DFT results

compound & case & functional & remark & result \\
\hline
R3m-phase InGaZnO$_4$ doped on the In site at Nb/(Nb + In) = 25 at.% (3.1×10²¹ Nb atoms/cm³) & crystal with Ga and Zn in separate layers, periodic array of neutral dopants, at the undoped r2SCAN lattice, site symmetry 3m, no spin-orbit coupling & LAK on r²SCAN geometries & not checked against measurements; another form is close in energy, and other methods may prefer it; its carriers are neither clearly free nor bound & magnetic moment per dopant 1.6 μB; magnetic moment on Nb 1.21 μB; magnetic moment on Nb's neighbors -0.01 μB \\
single K atom on freestanding 1T-PtS$_2$ monolayer with two S vacancies at nearest sites on opposite faces & - & rev-vdW-DF2 on r²SCAN+rVV10 geometries & the same calculation in r2SCAN+rVV10 missed its lab check; the empty opening is metastable & binding energy (at its deepest site, against the free atom, positive if bound) 3.01 eV; energy relative to the free atom (at the transition state for passing through) 0.69 eV; energy relative to an adatom on the pristine sheet (at its deepest site) -1.00 eV; energy relative to an adatom on the pristine sheet (at the transition state for passing through) 2.69 eV \\
aqueous-phase reaction of HF with SiH(NH$_2$)$_2$–NHSiH$_3$ (hydrogen-rich nitride or polysilazane cluster model) that breaks the Si–N bond & 3 further explicit waters, etchant at 1 mol/L, associative path & PBE0-D3(BJ)/SMD//B3LYP-D4 & this method missed its lab check & Gibbs energy of the fourth intermediate relative to the separated reactants (adduct, 25 °C) -26.5 kJ/mol; Gibbs energy of the fifth transition state relative to the separated reactants (Si-N breaks and H transfer, 25 °C) -12.6 kJ/mol; Gibbs energy of the product complex relative to the separated reactants (25 °C) -86.4 kJ/mol \\
substitutional nitrogen impurity (N_O) in an amorphous oxide of In and Ga in the atomic ratio 1:5 & at an O site originally bonded to Ga at 1.80 Å, Ga at 1.85 Å, Ga at 1.95 Å & HSE06 & a learned potential made the glass; not checked against measurements, and a related check on crystals missed; the RPA puts such levels lower in energy; one site in one model & transition level below conduction band (+1/-1) 1.40 eV \\